## C6H22Br4N2Sn (P-1)
DFT (LDA) results
calculated smallest direct gap: 3.896 eV

## Fe2In3 (P-3m1), +1% biaxial strain in the (0001) plane
PBEsol+DMFT results
calculated band gap: 0.00 eV

## Li<sub>2</sub>RaSe<sub>4</sub>Ti (#121)
DFT-PBEsol results
mean electron mass: 2.31 m_e

## SbSe<sub>2</sub> (#12), +2% biaxial strain in the (001) plane
PBEsol+D3(BJ) results
mean electron mass: 0.16 m_e